Simulation summary

| Formula | Case | Method | Remark | Result |
|---|---|---|---|---|
| amorphous Ga-Zn-O with Ga:Zn = 1:1 | O atom (bonded to 1 Ga and 2 Zn; 3.02 Å from the defect) at interstitial H (charge +1; as a hydroxyl; nearest metals Zn at 2.2 Å, Ga at 2.3 Å, Zn at 2.4 Å, Zn at 2.6 Å and Ga at 2.6 Å) | r²SCAN | not checked against measurements; a learned potential made the glass; without the cell's charged background, about 0.2 eV higher per unit of positive charge; with the core hole its sign may differ | initial-state O 1s core-level binding energy shift relative to the O average in the defect-free film -0.19 eV; initial-state chemical shift of the O 1s XPS binding energy from the same atom's defect-free value 0.02 eV |
| amorphous In-Ga-O with In:Ga = 1:2 | O atom (bonded to 3 Ga; 2.91 Å from the defect) at an O vacancy (charge +2; the missing O was bonded to 3 Ga; nearest metals Ga at 1.9 Å, Ga at 2.2 Å, Ga at 2.6 Å, In at 2.8 Å and Ga at 3.1 Å) | LAK on r2SCAN geometries | such values missed their lab check; a learned potential made the glass; includes a lasting rearrangement of the glass | ¹⁷O QCC (C_Q) 4.78 MHz |
| monolayer H-terminated Ge(111) (one H per top Ge atom) after uptake of a further 4.8 H atoms per nm² | lateral cell area of 1.25 nm² | HSE06//r2SCAN+rVV10 | a rebuilt layer, which a real surface needn't reach; r2SCAN+rVV10 missed its lab check on level shifts | valence band edge of the top half of the slab, referenced to the vacuum level -4.80 eV; LUMO energy of the top half of the slab with respect to the vacuum level -3.51 eV |
| amorphous In-Zn oxide (In:Zn = 1:5) | O atom (neighbours Zn at 1.94 Å (which has 4 O), Zn at 1.96 Å (4 O), Zn at 1.96 Å (4 O), Zn at 2.03 Å (5 O)), defect-free, quenched sample 5, 1 eV broadening, energy scale calibrated to ZnO's measured peak | r2SCAN with a full core hole | not checked against measurements; a learned potential made the glass | maximum cross-section σ$_{max}$ of the 1st of 3 O K-edge absorption peaks 1.13 Mb; cross section at the 2nd of 3 maxima in the O K-edge NEXAFS 1.06 Mb; O K-edge absorption cross section at the 3rd of 3 peaks 0.49 Mb |